| Crystal | Case | Theory | Remark | Result |
|---|---|---|---|---|
| first transition structure for hydrolytic Si–Ge bond scission aided by H3PO4 in SiH2(GeH3)-GeH3 (a molecular model of SiGe) in aqueous medium | 3 further explicit waters, etchant at 1 mol/L, direct path with no adduct; at this point: Si-O forms and Si-Ge breaks | B3LYP-D4/C-PCM | - | interatomic distance r(Si-Ge) for the bond to the departing group 3.586 angstrom; magnitude of the imaginary frequency ν‡ 103 cm-1; r(Si–O, forming) 1.744 angstrom; angle between the incoming and leaving groups at the reaction center 166 ° |
| first transition state (TS1) in the aqueous reaction of F⁻ with SiH2(OH)-Ge(SiH3)3 (SiGe model cluster, Si-Ge scission) | 3 further explicit waters, etchant at 1 mol/L, associative path; at this point: Si-F forms | B3LYP-D4/C-PCM | - | interatomic distance r(Si-Ge) for the bond to the departing group 2.394 angstrom; magnitude of the imaginary frequency ν‡ 112 cm-1; r(Si–F, forming) 2.206 angstrom; angle between the incoming and leaving groups at the reaction center 82 ° |
| intermediate IM2 in the attack of HF on SiH(GeH3)(OH)-GeH3 (a molecular model of SiGe) leading to Si–Ge cleavage in water | 3 further explicit waters, etchant at 1 mol/L, associative path; at this point: with the bond broken and a new group on the center | B3LYP-D4/C-PCM | - | interatomic distance r(Si-Ge) for the bond to the departing group 4.516 angstrom; new Si–F bond length 1.644 angstrom; ∠(new ligand–central atom–leaving group) 96 ° |
| second saddle point on the path by which F⁻ cleaves the Si–Ge bond of the SiGe model compound SiH(GeH3)(OH)-GeH3 in water | 3 further explicit waters, etchant at 1 mol/L, associative path; at this point: Si-Ge breaks | B3LYP-D4/C-PCM | - | interatomic distance r(Si-Ge) for the bond to the departing group 3.047 angstrom; magnitude of the imaginary frequency ν‡ 61 cm-1 |
| first transition state (TS1) in the aqueous reaction of F⁻ with Si(GeH3)2(OH)-GeH3 (SiGe model cluster, Si-Ge scission) | 3 further explicit waters, etchant at 1 mol/L, associative path; at this point: Si-F forms | B3LYP-D4/C-PCM | - | interatomic distance r(Si-Ge) for the bond to the departing group 2.398 angstrom; magnitude of the imaginary frequency ν‡ 99 cm-1; r(Si–F, forming) 2.169 angstrom; angle between the incoming and leaving groups at the reaction center 80 ° |
| intermediate in the aqueous oxidation of the Si-Ge bond of Si(OSiH3)3-GeH3 (a cluster model of SiGe under its native oxide) by peracetic acid | 3 further explicit waters, etchant at 1 mol/L, multistep oxidation; at this point: adduct | B3LYP-D4/C-PCM | - | interatomic distance r(Si-Ge) for the bond to the departing group 2.428 angstrom |
| second intermediate in the aqueous cleavage of the Si-Ge bond of Si(OSiH3)3-GeH3 (a cluster model of SiGe under its native oxide) by HF | 3 further explicit waters, etchant at 1 mol/L, associative path; at this point: with the bond broken and a new group on the center | B3LYP-D4/C-PCM | a structure keeps a stray imaginary mode | interatomic distance r(Si-Ge) for the bond to the departing group 4.028 angstrom; new Si–F bond length 1.607 angstrom; ∠(new ligand–central atom–leaving group) 171 ° |
| TS1 for Si–Ge cleavage by H3PO4 in the SiGe cluster model SiH2(GeH3)-GeH3 in aqueous solution | 3 further explicit waters, etchant at 1 mol/L, direct path with no adduct; at this point: Si-O forms and Si-Ge breaks | B3LYP-D4/C-PCM | - | interatomic distance r(Si-Ge) for the bond to the departing group 3.617 angstrom; magnitude of the imaginary frequency ν‡ 116 cm-1; r(Si–O, forming) 1.718 angstrom; angle between the incoming and leaving groups at the reaction center 171 ° |
| first intermediate in the aqueous cleavage of the Si-Ge bond of SiH(SiH3)2-GeH3 (a cluster model of SiGe) by F⁻ | 3 further explicit waters, etchant at 1 mol/L, associative path; at this point: adduct | B3LYP-D4/C-PCM | - | interatomic distance r(Si-Ge) for the bond to the departing group 2.536 angstrom; new Si–F bond length 1.952 angstrom; ∠(new ligand–central atom–leaving group) 176 ° |
| first transition state in the aqueous cleavage of the Si-Ge bond of Si(OSiH3)3-GeH3 (a cluster model of SiGe under its native oxide) by HF2⁻ | 3 further explicit waters, etchant at 1 mol/L, associative path; at this point: Si-F forms | B3LYP-D4/C-PCM | - | interatomic distance r(Si-Ge) for the bond to the departing group 2.371 angstrom; magnitude of the imaginary frequency ν‡ 80 cm-1; r(Si–F, forming) 2.251 angstrom; angle between the incoming and leaving groups at the reaction center 77 ° |
| second transition state in the aqueous oxidation of the Si-Ge bond of SiH2(GeH3)-GeH3 (a cluster model of SiGe) by ClO⁻ | 3 further explicit waters, etchant at 1 mol/L, multistep oxidation; at this point: Ge-O forms, Si-Ge breaks and O-Cl breaks | B3LYP-D4/C-PCM | - | interatomic distance r(Si-Ge) for the bond to the departing group 2.471 angstrom; magnitude of the imaginary frequency ν‡ 301 cm-1 |
| second intermediate in the cleavage of the Si–Ge bond of the SiGe cluster model SiH2(OH)-Ge(GeH3)3 by OH⁻ in aqueous solution | 3 further explicit waters, etchant at 1 mol/L, associative path; at this point: with the bond broken and a new group on the center | B3LYP-D4/C-PCM | - | interatomic distance r(Si-Ge) for the bond to the departing group 4.106 angstrom |
| the second intermediate in the aqueous cleavage of the Si-Ge bond of Si(GeH3)3-GeH3 (a cluster model of SiGe) by F⁻ | 3 further explicit waters, etchant at 1 mol/L, associative path; at this point: with the bond broken and a new group on the center | B3LYP-D4/C-PCM | - | interatomic distance r(Si-Ge) for the bond to the departing group 3.828 angstrom; new Si–F bond length 1.681 angstrom; ∠(new ligand–central atom–leaving group) 178 ° |
| TS2 (aqueous Si–Ge cleavage by OH⁻, SiH(SiH3)2-GeH3 cluster model of SiGe) | 3 further explicit waters, etchant at 1 mol/L, associative path; at this point: Si-Ge breaks | B3LYP-D4/C-PCM | - | interatomic distance r(Si-Ge) for the bond to the departing group 2.762 angstrom; magnitude of the imaginary frequency ν‡ 97 cm-1 |
| the first transition state in the aqueous oxidation of the Si-Ge bond of SiH(GeH3)(SiH3)-GeH3 (a cluster model of SiGe) by H2O2 | 3 further explicit waters, etchant at 1 mol/L, multistep oxidation; at this point: Si-O forms and 2 H transfers | B3LYP-D4/C-PCM | - | interatomic distance r(Si-Ge) for the bond to the departing group 2.536 angstrom; magnitude of the imaginary frequency ν‡ 536 cm-1; r(Si–O, forming) 1.984 angstrom; angle between the incoming and leaving groups at the reaction center 176 ° |
| third transition state in the aqueous cleavage of the Si-Ge bond of Si(GeH3)2(OH)-GeH3 (a cluster model of SiGe) by F⁻ | 3 further explicit waters, etchant at 1 mol/L, associative path; at this point: H transfer | B3LYP-D4/C-PCM | - | interatomic distance r(Si-Ge) for the bond to the departing group 4.081 angstrom; magnitude of the imaginary frequency ν‡ 1214 cm-1 |
| the second transition state in the aqueous cleavage of the Si-Ge bond of SiH2(GeH3)-GeH3 (a cluster model of SiGe) by H3PO4 | 3 further explicit waters, etchant at 1 mol/L, direct path with no adduct; at this point: H transfer | B3LYP-D4/C-PCM | - | interatomic distance r(Si-Ge) for the bond to the departing group 6.255 angstrom; magnitude of the imaginary frequency ν‡ 684 cm-1 |
| intermediate in the aqueous oxidation of the Si-Ge bond of SiHF2-GeH3 (a cluster model of SiGe) by H2O2 | 3 further explicit waters, etchant at 1 mol/L, multistep oxidation; at this point: adduct | B3LYP-D4/C-PCM | - | interatomic distance r(Si-Ge) for the bond to the departing group 2.413 angstrom; new Si–O bond length 1.834 angstrom; ∠(new ligand–central atom–leaving group) 86 ° |
| intermediate in the aqueous oxidation of the Si-Ge bond of Si(OSiH3)2(GeH3)-GeH3 (a cluster model of SiGe under its native oxide) by peracetic acid | 3 further explicit waters, etchant at 1 mol/L, multistep oxidation; at this point: adduct | B3LYP-D4/C-PCM | - | interatomic distance r(Si-Ge) for the bond to the departing group 2.410 angstrom |
| intermediate in the aqueous oxidation of the Si-Ge bond of Si(GeH3)3-GeH3 (a cluster model of SiGe) by HO2⁻ | 3 further explicit waters, etchant at 1 mol/L, multistep oxidation; at this point: adduct | B3LYP-D4/C-PCM | - | interatomic distance r(Si-Ge) for the bond to the departing group 2.407 angstrom; new Si–O bond length 1.901 angstrom; ∠(new ligand–central atom–leaving group) 86 ° |
| second intermediate in the aqueous cleavage of the Si-Ge bond of Si(GeH3)2F-GeH3 (a cluster model of SiGe) by water | 3 further explicit waters, in pure water, associative path; at this point: with the bond broken and a new group on the center | B3LYP-D4/C-PCM | - | interatomic distance r(Si-Ge) for the bond to the departing group 4.271 angstrom; new Si–O bond length 1.650 angstrom; ∠(new ligand–central atom–leaving group) 41 ° |
| first transition state in the aqueous oxidation of the Si-Ge bond of SiH2(OH)-Ge(SiH3)3 (a cluster model of SiGe) by peracetic acid | 3 further explicit waters, etchant at 1 mol/L, multistep oxidation; at this point: Si-O forms and H transfer | B3LYP-D4/C-PCM | - | interatomic distance r(Si-Ge) for the bond to the departing group 2.423 angstrom; magnitude of the imaginary frequency ν‡ 131 cm-1; r(Si–O, forming) 2.089 angstrom; angle between the incoming and leaving groups at the reaction center 90 ° |
| first-formed intermediate in the aqueous reaction of HF with the SiGe model cluster SiH(OH)2-GeH3 that cleaves the silicon–germanium bond | 3 further explicit waters, etchant at 1 mol/L, associative path; at this point: adduct | B3LYP-D4/C-PCM | - | interatomic distance r(Si-Ge) for the bond to the departing group 2.404 angstrom; new Si–F bond length 1.777 angstrom; ∠(new ligand–central atom–leaving group) 87 ° |
| first intermediate in the aqueous cleavage of the Si-Ge bond of SiF3-GeH3 (a cluster model of SiGe) by F⁻ | 3 further explicit waters, etchant at 1 mol/L, associative path; at this point: adduct | B3LYP-D4/C-PCM | - | interatomic distance r(Si-Ge) for the bond to the departing group 2.392 angstrom |